Simulation summary

With HSE06, we obtain for a missing N atom in hexagonal BN (at the measured lattice, charge 0, spin 1/2, about Cs symmetry, nucleus: B with 2 N at 1.46 to 1.48 Å, 2.42 Å from the atom with the most spin, mean of 2 alike) a nuclear quadrupole coupling constant of ¹¹B of 2.74 MHz, an asymmetry parameter of the electric-field-gradient (EFG) tensor of 0.74, a ∫(ρ↑ − ρ↓) dV over the atom's Voronoi cell of 0.181 electrons, a s-orbital spin population in the atom's PAW sphere of 0.012 electrons and a site-projected net spin of p character (PAW sphere) of 0.066 electrons.